At the r2SCAN level, Ga substituting for Pt in PtPd3Al3Si [R3] (1 in 4) shows an electronic DOS in a window of about ±0.4 eV centered on the Fermi energy of 0.258 states/eV per atom. According to vdW-DF-cx, Au4CuGa2 intermetallic [Pbam, No. 55] has an electronic DOS in a window of about ±0.4 eV centered on the Fermi energy of 0.293 states/eV per atom. According to HSE06, an As substitutional on Sn in Ba5Ga5Sn intermetallic [P-6m2, No. 187] (1 out of 4) has an electronic DOS in a window of about ±0.4 eV centered on the Fermi energy of 0.241 states/eV per atom. According to r²SCAN+SOC, a neutral Sb-on-Sn antisite defect in barium gold tin antimonide (BaAu2SnSb) [I-4m2, No. 119] (supercell of 25 atoms) has an electronic DOS in a window of about ±0.4 eV centered on the Fermi energy of 0.382 states/eV per atom. At the HSE06 level, a Fe substitutional on In (site 2 of 2) in yttrium indium nitride (Y9In3N2) [P-3m1, No. 164] (1 out of 6) shows an electronic DOS in a window of about ±0.4 eV centered on the Fermi energy of 0.517 states/eV per atom, an electron spin polarization in an energy window around E_F of -16.76 %, a total spin magnetic moment of the cell of 0.520 Bohr magnetons and a maximum atom-resolved spin moment of 3.404 Bohr magnetons. According to PBEsol, TbTl3 intermetallic [Pm-3m, No. 221] (remark: not the ground state; doubtful) has an electronic DOS in a window of about ±0.4 eV centered on the Fermi energy of 1.817 states/eV per atom. At the r²SCAN+SOC level, ordered Ga0.5Al0.5Sb [C222, No. 21] shows an electronic DOS in a window of about ±0.4 eV centered on the Fermi energy of 0.345 states/eV per atom. At the HSE06 level, a Hf substitutional on Cr in rock salt chromium nitride (with 12.5% hafnium) (remark: not the ground state) shows an electronic DOS in a window of about ±0.4 eV centered on the Fermi energy of 0.092 states/eV per atom, an electron spin polarization in an energy window around E_F of -17.39 %, a total spin magnetic moment of the cell of 20.3 Bohr magnetons and a maximum atom-resolved spin moment of 2.627 Bohr magnetons. At the BEEF-vdW level, MnCrFe4Pt2Pd4 [P-1, No. 2] shows an electronic DOS in a window of about ±0.4 eV centered on the Fermi energy of 0.949 states/eV per atom, an electron spin polarization in an energy window around E_F of -11.57 % and a maximum atom-resolved spin moment of 3.678 Bohr magnetons. According to r2SCAN, a neutral interstitial B atom in Mg2Ga intermetallic [R32, No. 155] (supercell of 24 atoms) has an electronic DOS in a window of about ±0.4 eV centered on the Fermi energy of 0.350 states/eV per atom. At the HISS level, strontium iridium nitride (Sr3IrN3) [P63/m, No. 176] (remark: doubtful: the average over energy may be far from the value at the Fermi level itself, and can even change the other way) shows an electronic DOS in a window of about ±0.4 eV centered on the Fermi energy of 0.095 states/eV per atom. At the PBEsol level, a neutral Nb-on-Hf antisite defect in hafnium titanium niobium silicide (Hf2TiNbSi8) [C222, No. 21] (supercell of 36 atoms) shows an electronic DOS in a window of about ±0.4 eV centered on the Fermi energy of 0.254 states/eV per atom.